Relaxed structures from a DFT study of these cases, among others:
- a bilayer of GaSe-type Ga2SSe (S-Ga-Ga-Se from the bottom) on GaSe in AbbA BaaB stacking; sites lettered from the bottom, anions in capitals, strained to a common lattice
- a bilayer of GaSe-type Ga2SSe (S-Ga-Ga-Se from the bottom) on GaSe in AbbA CbbC stacking; sites lettered from the bottom, anions in capitals, strained to a common lattice
- a bilayer of GaSe-type Ga2SSe (S-Ga-Ga-Se from the bottom) on GaSe midway between AbbA BaaB and AbbA CbbC stacking; sites lettered from the bottom, anions in capitals, strained to a common lattice
- a bilayer of GaSe-type Ga2SSe (S-Ga-Ga-Se from the bottom) on GaSe in AbbA AccA stacking; sites lettered from the bottom, anions in capitals, strained to a common lattice
- a bilayer of GaSe-type Ga2SSe (S-Ga-Ga-Se from the bottom) on GaSe sliding from AbbA BaaB to AbbA CbbC stacking; sites lettered from the bottom, anions in capitals, strained to a common lattice
- a bilayer of GaSe-type Ga2SSe (S-Ga-Ga-Se from the bottom) on GaSe with its upper layer shifted 1/6 of the cell's long diagonal from AbbA AccA stacking; sites lettered from the bottom, anions in capitals, strained to a common lattice
- a bilayer of GaSe-type Ga2SSe (S-Ga-Ga-Se from the bottom) on GaSe with its upper layer shifted 5/12 of the cell's long diagonal from AbbA AccA stacking; sites lettered from the bottom, anions in capitals, strained to a common lattice
- a bilayer of GaSe-type Ga2SSe (S-Ga-Ga-Se from the bottom) on GaSe with its upper layer shifted 7/12 of the cell's long diagonal from AbbA AccA stacking; sites lettered from the bottom, anions in capitals, strained to a common lattice

They can include metastable forms, forms that only their symmetry keeps from distorting, and reference structures, such as a clean host or a free molecule. Many lattices were held, and may come from another functional.

A free-standing sheet (4 Ga, 1 S and 3 Se atoms), relaxed in r2SCAN+rVV10:
8
Lattice="3.2098 -1.8532 0 3.2098 1.8532 0 0 0 27" pbc="T T F"
Se 0 0 6.831
Ga 2.14 0 8.014
Ga 2.14 0 10.444
Se 0 0 11.629
S 0 0 15.535
Ga 4.28 0 16.551
Ga 4.28 0 18.987
Se 0 0 20.169

A free-standing sheet (4 Ga, 1 S and 3 Se atoms), relaxed in r2SCAN+rVV10 with the layers' lateral shift held:
8
Lattice="3.2098 -1.8532 0 3.2098 1.8532 0 0 0 27" pbc="T T F"
Se 0.011 0 6.974
Ga 2.151 0 8.157
Ga 2.131 0 10.587
Se 6.407 0 11.771
S 1.083 0 15.392
Ga 5.359 0 16.408
Ga 5.339 0 18.843
Se 1.059 0 20.025

A free-standing sheet (4 Ga, 1 S and 3 Se atoms), relaxed in r2SCAN+rVV10:
8
Lattice="3.2098 -1.8532 0 3.2098 1.8532 0 0 0 27" pbc="T T F"
Se 0 0 7.15
Ga 2.14 0 8.333
Ga 2.14 0 10.764
Se 0 0 11.946
S 2.14 0 15.216
Ga 0 0 16.231
Ga 0 0 18.667
Se 2.14 0 19.849

A free-standing sheet (4 Ga, 1 S and 3 Se atoms), relaxed in r2SCAN+rVV10 with the layers' lateral shift held:
8
Lattice="3.2098 -1.8532 0 3.2098 1.8532 0 0 0 27" pbc="T T F"
Se 6.414 0 7.128
Ga 2.134 0 8.311
Ga 2.146 0 10.741
Se 0.006 0 11.924
S 2.669 0 15.239
Ga 0.529 0 16.254
Ga 0.541 0 18.69
Se 2.681 0 19.872

A free-standing sheet (4 Ga, 1 S and 3 Se atoms), relaxed in r2SCAN+rVV10 with the layers' lateral shift held:
8
Lattice="3.2098 -1.8532 0 3.2098 1.8532 0 0 0 27" pbc="T T F"
Se 6.418 0 7.107
Ga 2.138 0 8.289
Ga 2.143 0 10.72
Se 0.001 0 11.903
S 3.209 0 15.26
Ga 1.067 0 16.275
Ga 1.072 0 18.711
Se 3.212 0 19.893

A free-standing sheet (4 Ga, 1 S and 3 Se atoms), relaxed in r2SCAN+rVV10 with the layers' lateral shift held:
8
Lattice="3.2098 -1.8532 0 3.2098 1.8532 0 0 0 27" pbc="T T F"
Se 0.004 0 7.139
Ga 2.143 0 8.322
Ga 2.138 0 10.753
Se 6.414 0 11.935
S 3.75 0 15.228
Ga 1.607 0 16.242
Ga 1.602 0 18.678
Se 3.741 0 19.86

A free-standing sheet (4 Ga, 1 S and 3 Se atoms), relaxed in r2SCAN+rVV10:
8
Lattice="3.2098 -1.8532 0 3.2098 1.8532 0 0 0 27" pbc="T T F"
Se 0 0 7.176
Ga 2.14 0 8.358
Ga 2.14 0 10.789
Se 0 0 11.971
S 4.28 0 15.191
Ga 2.14 0 16.206
Ga 2.14 0 18.642
Se 4.28 0 19.824

A free-standing sheet (4 Ga, 1 S and 3 Se atoms), relaxed in r2SCAN+rVV10 with the layers' lateral shift held:
8
Lattice="3.2098 -1.8532 0 3.2098 1.8532 0 0 0 27" pbc="T T F"
Se 6.409 0 6.974
Ga 2.13 0 8.157
Ga 2.148 0 10.588
Se 0.012 0 11.771
S 5.337 0 15.392
Ga 3.202 0 16.408
Ga 3.22 0 18.843
Se 5.36 0 20.025

A free-standing sheet (4 Ga, 1 S and 3 Se atoms), relaxed in rev-vdW-DF2:
8
Lattice="3.2354 -1.8679 0 3.2354 1.8679 0 0 0 27" pbc="T T F"
Se 0 0 6.822
Ga 2.157 0 8.025
Ga 2.157 0 10.474
Se 0 0 11.68
S 0 0 15.489
Ga 4.314 0 16.522
Ga 4.314 0 18.975
Se 0 0 20.178

A free-standing sheet (4 Ga, 1 S and 3 Se atoms), relaxed in rev-vdW-DF2 with the layers' lateral shift held:
8
Lattice="3.2354 -1.8679 0 3.2354 1.8679 0 0 0 27" pbc="T T F"
Se 0.012 0 6.953
Ga 2.168 0 8.157
Ga 2.148 0 10.605
Se 6.457 0 11.811
S 1.092 0 15.358
Ga 5.402 0 16.39
Ga 5.381 0 18.844
Se 1.067 0 20.047

A free-standing sheet (4 Ga, 1 S and 3 Se atoms), relaxed in rev-vdW-DF2:
8
Lattice="3.2354 -1.8679 0 3.2354 1.8679 0 0 0 27" pbc="T T F"
Se 0 0 7.129
Ga 2.157 0 8.333
Ga 2.157 0 10.782
Se 0 0 11.986
S 2.157 0 15.181
Ga 0 0 16.214
Ga 0 0 18.668
Se 2.157 0 19.871

A free-standing sheet (4 Ga, 1 S and 3 Se atoms), relaxed in rev-vdW-DF2 with the layers' lateral shift held:
8
Lattice="3.2354 -1.8679 0 3.2354 1.8679 0 0 0 27" pbc="T T F"
Se 6.466 0 7.1
Ga 2.152 0 8.304
Ga 2.162 0 10.752
Se 0.005 0 11.957
S 2.691 0 15.211
Ga 0.534 0 16.243
Ga 0.545 0 18.698
Se 2.701 0 19.9

A free-standing sheet (4 Ga, 1 S and 3 Se atoms), relaxed in rev-vdW-DF2 with the layers' lateral shift held:
8
Lattice="3.2354 -1.8679 0 3.2354 1.8679 0 0 0 27" pbc="T T F"
Se 6.47 0 7.084
Ga 2.156 0 8.288
Ga 2.159 0 10.737
Se 0 0 11.941
S 3.235 0 15.226
Ga 1.076 0 16.259
Ga 1.08 0 18.713
Se 3.237 0 19.916

A free-standing sheet (4 Ga, 1 S and 3 Se atoms), relaxed in rev-vdW-DF2 with the layers' lateral shift held:
8
Lattice="3.2354 -1.8679 0 3.2354 1.8679 0 0 0 27" pbc="T T F"
Se 0.005 0 7.127
Ga 2.161 0 8.331
Ga 2.155 0 10.779
Se 6.464 0 11.983
S 3.781 0 15.184
Ga 1.62 0 16.217
Ga 1.614 0 18.67
Se 3.77 0 19.873

A free-standing sheet (4 Ga, 1 S and 3 Se atoms), relaxed in rev-vdW-DF2:
8
Lattice="3.2354 -1.8679 0 3.2354 1.8679 0 0 0 27" pbc="T T F"
Se 0 0 7.167
Ga 2.157 0 8.37
Ga 2.157 0 10.819
Se 0 0 12.023
S 4.314 0 15.144
Ga 2.157 0 16.177
Ga 2.157 0 18.631
Se 4.314 0 19.833

A free-standing sheet (4 Ga, 1 S and 3 Se atoms), relaxed in rev-vdW-DF2 with the layers' lateral shift held:
8
Lattice="3.2354 -1.8679 0 3.2354 1.8679 0 0 0 27" pbc="T T F"
Se 6.46 0 6.956
Ga 2.147 0 8.16
Ga 2.165 0 10.609
Se 0.013 0 11.814
S 5.379 0 15.355
Ga 3.228 0 16.387
Ga 3.245 0 18.841
Se 5.403 0 20.043

A free-standing sheet (4 Ga, 1 S and 3 Se atoms), relaxed in optB86b-vdW:
8
Lattice="3.2274 -1.8633 0 3.2274 1.8633 0 0 0 27" pbc="T T F"
Se 0 0 6.828
Ga 2.152 0 8.034
Ga 2.152 0 10.478
Se 0 0 11.687
S 0 0 15.482
Ga 4.303 0 16.517
Ga 4.303 0 18.966
Se 0 0 20.172

A free-standing sheet (4 Ga, 1 S and 3 Se atoms), relaxed in optB86b-vdW with the layers' lateral shift held:
8
Lattice="3.2274 -1.8633 0 3.2274 1.8633 0 0 0 27" pbc="T T F"
Se 0.012 0 6.958
Ga 2.164 0 8.165
Ga 2.142 0 10.609
Se 6.44 0 11.817
S 1.09 0 15.352
Ga 5.389 0 16.387
Ga 5.367 0 18.836
Se 1.064 0 20.041

A free-standing sheet (4 Ga, 1 S and 3 Se atoms), relaxed in optB86b-vdW:
8
Lattice="3.2274 -1.8633 0 3.2274 1.8633 0 0 0 27" pbc="T T F"
Se 0 0 7.128
Ga 2.152 0 8.334
Ga 2.152 0 10.779
Se 0 0 11.985
S 2.152 0 15.182
Ga 0 0 16.217
Ga 0 0 18.667
Se 2.152 0 19.872

A free-standing sheet (4 Ga, 1 S and 3 Se atoms), relaxed in optB86b-vdW with the layers' lateral shift held:
8
Lattice="3.2274 -1.8633 0 3.2274 1.8633 0 0 0 27" pbc="T T F"
Se 6.45 0 7.102
Ga 2.146 0 8.309
Ga 2.157 0 10.753
Se 0.005 0 11.96
S 2.684 0 15.208
Ga 0.533 0 16.243
Ga 0.543 0 18.692
Se 2.695 0 19.897

A free-standing sheet (4 Ga, 1 S and 3 Se atoms), relaxed in optB86b-vdW with the layers' lateral shift held:
8
Lattice="3.2274 -1.8633 0 3.2274 1.8633 0 0 0 27" pbc="T T F"
Se 6.454 0 7.085
Ga 2.151 0 8.292
Ga 2.154 0 10.736
Se 0 0 11.943
S 3.227 0 15.225
Ga 1.073 0 16.26
Ga 1.077 0 18.709
Se 3.229 0 19.915

A free-standing sheet (4 Ga, 1 S and 3 Se atoms), relaxed in optB86b-vdW with the layers' lateral shift held:
8
Lattice="3.2274 -1.8633 0 3.2274 1.8633 0 0 0 27" pbc="T T F"
Se 0.005 0 7.125
Ga 2.156 0 8.331
Ga 2.149 0 10.776
Se 6.448 0 11.982
S 3.772 0 15.186
Ga 1.616 0 16.22
Ga 1.609 0 18.67
Se 3.761 0 19.875

A free-standing sheet (4 Ga, 1 S and 3 Se atoms), relaxed in optB86b-vdW:
8
Lattice="3.2274 -1.8633 0 3.2274 1.8633 0 0 0 27" pbc="T T F"
Se 0 0 7.165
Ga 2.152 0 8.371
Ga 2.152 0 10.816
Se 0 0 12.022
S 4.303 0 15.145
Ga 2.152 0 16.18
Ga 2.152 0 18.63
Se 4.303 0 19.835

A free-standing sheet (4 Ga, 1 S and 3 Se atoms), relaxed in optB86b-vdW with the layers' lateral shift held:
8
Lattice="3.2274 -1.8633 0 3.2274 1.8633 0 0 0 27" pbc="T T F"
Se 6.442 0 6.963
Ga 2.14 0 8.169
Ga 2.161 0 10.613
Se 0.015 0 11.822
S 5.365 0 15.347
Ga 3.218 0 16.382
Ga 3.239 0 18.831
Se 5.391 0 20.037

A free-standing sheet (4 Ga, 1 S and 3 Se atoms), relaxed in LDA:
8
Lattice="3.1713 -1.8309 0 3.1713 1.8309 0 0 0 27" pbc="T T F"
Se 0 0 6.915
Ga 2.114 0 8.103
Ga 2.114 0 10.505
Se 0 0 11.696
S 0 0 15.468
Ga 4.228 0 16.49
Ga 4.228 0 18.897
Se 0 0 20.084

A free-standing sheet (4 Ga, 1 S and 3 Se atoms), relaxed in LDA with the layers' lateral shift held:
8
Lattice="3.1713 -1.8309 0 3.1713 1.8309 0 0 0 27" pbc="T T F"
Se 0.008 0 7.055
Ga 2.122 0 8.243
Ga 2.107 0 10.645
Se 6.334 0 11.835
S 1.066 0 15.328
Ga 5.293 0 16.35
Ga 5.277 0 18.758
Se 1.049 0 19.945

A free-standing sheet (4 Ga, 1 S and 3 Se atoms), relaxed in LDA:
8
Lattice="3.1713 -1.8309 0 3.1713 1.8309 0 0 0 27" pbc="T T F"
Se 0 0 7.256
Ga 2.114 0 8.445
Ga 2.114 0 10.847
Se 0 0 12.037
S 2.114 0 15.125
Ga 0 0 16.148
Ga 0 0 18.556
Se 2.114 0 19.744

A free-standing sheet (4 Ga, 1 S and 3 Se atoms), relaxed in LDA with the layers' lateral shift held:
8
Lattice="3.1713 -1.8309 0 3.1713 1.8309 0 0 0 27" pbc="T T F"
Se 6.337 0 7.223
Ga 2.109 0 8.411
Ga 2.12 0 10.814
Se 0.006 0 12.004
S 2.637 0 15.159
Ga 0.523 0 16.181
Ga 0.534 0 18.589
Se 2.649 0 19.777

A free-standing sheet (4 Ga, 1 S and 3 Se atoms), relaxed in LDA with the layers' lateral shift held:
8
Lattice="3.1713 -1.8309 0 3.1713 1.8309 0 0 0 27" pbc="T T F"
Se 6.341 0 7.207
Ga 2.112 0 8.395
Ga 2.117 0 10.797
Se 0.001 0 11.987
S 3.17 0 15.176
Ga 1.054 0 16.198
Ga 1.059 0 18.606
Se 3.173 0 19.793

A free-standing sheet (4 Ga, 1 S and 3 Se atoms), relaxed in LDA with the layers' lateral shift held:
8
Lattice="3.1713 -1.8309 0 3.1713 1.8309 0 0 0 27" pbc="T T F"
Se 0.004 0 7.247
Ga 2.118 0 8.436
Ga 2.112 0 10.838
Se 6.337 0 12.027
S 3.705 0 15.135
Ga 1.587 0 16.157
Ga 1.582 0 18.565
Se 3.696 0 19.752

A free-standing sheet (4 Ga, 1 S and 3 Se atoms), relaxed in LDA:
8
Lattice="3.1713 -1.8309 0 3.1713 1.8309 0 0 0 27" pbc="T T F"
Se 0 0 7.298
Ga 2.114 0 8.486
Ga 2.114 0 10.889
Se 0 0 12.078
S 4.228 0 15.083
Ga 2.114 0 16.106
Ga 2.114 0 18.514
Se 4.228 0 19.702

A free-standing sheet (4 Ga, 1 S and 3 Se atoms), relaxed in LDA with the layers' lateral shift held:
8
Lattice="3.1713 -1.8309 0 3.1713 1.8309 0 0 0 27" pbc="T T F"
Se 6.336 0 7.055
Ga 2.108 0 8.243
Ga 2.119 0 10.645
Se 0.008 0 11.835
S 5.277 0 15.328
Ga 3.166 0 16.35
Ga 3.178 0 18.758
Se 5.292 0 19.945

A free-standing sheet (4 Ga, 1 S and 3 Se atoms), relaxed in r2SCAN+rVV10 with the layers' lateral shift held:
8
Lattice="3.2098 -1.8532 0 3.2098 1.8532 0 0 0 27" pbc="T T F"
Se 3.208 1.84 7.057
Ga 2.138 -0.013 8.24
Ga 2.142 0.01 10.67
Se 3.211 -1.838 11.853
S 3.209 0.45 15.31
Ga 1.068 0.455 16.326
Ga 1.072 0.474 18.761
Se 3.211 0.474 19.943
